zinc-blende BP, O at the P position, charge -1, O relaxed off the site | PBEsol (remark: from a small supercell, whose images affect the defect strongly) | distance from O to B (the 2 nearest B among the neighbors of O and of its starting site) 1.50 Å | stretching force constant between O and B (the 2 nearest B among the neighbors of O and of its starting site) 10.3 eV/Å² | distance from O to B (the 3rd to 4th nearest B among the neighbors of O and of its starting site) 2.46 Å | stretching force constant between O and B (the 3rd to 4th nearest B among the neighbors of O and of its starting site) -1.0 eV/Å²